Simulation summary

Task: estimate the r²SCAN+rVV10 result for Cl6 Hg1 Np1 Tl2 (No. 146).
Answer: magnitude of the Np spin magnetic moment with spin-orbit coupling 2.72 μ_B and total m$_s$ (with SOC) 2.87 μB per formula unit

Q: What does r²SCAN+U give for GdCo$_2$CmO$_6$ (No. 26)?
A: The magnitude of the Gd spin magnetic moment with spin-orbit coupling is 6.83 μ_B and the abs(m$_s$) on Cm (SOC) is 6.17 μ_B.

Q: What does r²SCAN give for Ce1 Pd2 Sn4 (No. 63)?
A: The magnitude of the Ce spin magnetic moment with spin-orbit coupling is 1.02 μ_B and the total m$_s$ (with SOC) is 1.10 μB per formula unit.

Q: What does r²SCAN give for Cu2 F8 Na1 Tl1 (No. 97)?
A: The magnitude of the Cu spin magnetic moment with spin-orbit coupling is 0.76 μ_B.

Task: estimate the r²SCAN+rVV10 result for Br1 Gd2 I1 P1 (No. 156).
Answer: magnitude of the Gd spin magnetic moment with spin-orbit coupling 7.01 μ_B

Q: What does r²SCAN give for Ga1 I1 Mn1 O6 (No. 163)?
A: The magnitude of the Mn spin magnetic moment with spin-orbit coupling is 4.28 μ_B.

Task: estimate the r²SCAN result for Li3Mg2ReO6 (C2/m).
Answer: magnitude of the Re spin magnetic moment with spin-orbit coupling 0.89 μ_B

Q: What does r²SCAN give for CoRh2Te4 (C2/m)?
A: The magnitude of the Co spin magnetic moment with spin-orbit coupling is 1.86 μ_B.

Task: estimate the r²SCAN result for Hf2Fe3Al (P63/mmc).
Answer: magnitude of the Fe spin magnetic moment with spin-orbit coupling 2.21 μ_B

Task: estimate the r²SCAN+U result for Hf1 Mn2 O8 Ta1 (No. 65).
Answer: magnitude of the Mn spin magnetic moment with spin-orbit coupling 3.07 μ_B

Task: estimate the r²SCAN+rVV10 result for K2MgUTe4 (P2/m).
Answer: magnitude of the U spin magnetic moment with spin-orbit coupling 2.07 μ_B and total m$_s$ (with SOC) 1.93 μB per formula unit

Task: estimate the r²SCAN+U result for Cs2TlVF6 (R-3m).
Answer: magnitude of the V spin magnetic moment with spin-orbit coupling 1.54 μ_B and total m$_s$ (with SOC) 2.00 μB per formula unit

Q: What does r²SCAN+rVV10 give for Cl4 Cs2 I2 Re1 (No. 139)?
A: The magnitude of the Re spin magnetic moment with spin-orbit coupling is 1.78 μ_B.

Task: estimate the r²SCAN+U+rVV10 result for Ac1 Cl8 Mn1 Tl2 (No. 2).
Answer: magnitude of the Mn spin magnetic moment with spin-orbit coupling 3.72 μ_B

Task: estimate the r²SCAN+rVV10 result for Na2 Pb3 Te6 U1 (No. 12).
Answer: magnitude of the U spin magnetic moment with spin-orbit coupling 2.04 μ_B

Task: estimate the r²SCAN+U result for 6H-B Ba$_3$NiSb$_2$O$_9$.
Answer: magnitude of the Ni spin magnetic moment with spin-orbit coupling 1.68 μ_B

Task: estimate the r²SCAN result for Al3 Co2 Pt1 Zr3 (No. 189).
Answer: magnitude of the Co spin magnetic moment with spin-orbit coupling 1.11 μ_B

Task: estimate the r²SCAN+U+rVV10 result for Br6 Li1 Mn2 Tl1 (No. 15).
Answer: magnitude of the Mn spin magnetic moment with spin-orbit coupling 4.41 μ_B

Task: estimate the r²SCAN+rVV10 result for Fe1 Mo2 Te4 (No. 1).
Answer: magnitude of the Fe spin magnetic moment with spin-orbit coupling 2.40 μ_B

Q: What does r²SCAN give for Mn1 Na3 Pu3 S8 (No. 166)?
A: The magnitude of the Mn spin magnetic moment with spin-orbit coupling is 4.00 μ_B, the magnitude of the Pu spin magnetic moment with spin-orbit coupling is 4.29 μ_B and the total m$_s$ (with SOC) is 17.55 μB per formula unit.

Q: What does r²SCAN give for BaNi3Au2 (P6/mmm)?
A: The magnitude of the Ni spin magnetic moment with spin-orbit coupling is 0.55 μ_B and the total m$_s$ (with SOC) is 1.45 μB per formula unit.

Q: What does r²SCAN give for Au1 Pd2 (No. 15)?
A: The magnitude of the Pd spin magnetic moment with spin-orbit coupling is 0.13 μ_B and the total m$_s$ (with SOC) is 0.27 μB per formula unit.

Task: estimate the r²SCAN result for Fe1 La2 N1 Pt1 (No. 123).
Answer: magnitude of the Fe spin magnetic moment with spin-orbit coupling 2.22 μ_B

Task: estimate the r²SCAN+rVV10 result for Eu1 Fr1 I3 (No. 63).
Answer: magnitude of the Eu spin magnetic moment with spin-orbit coupling 6.90 μ_B and total m$_s$ (with SOC) 6.98 μB per formula unit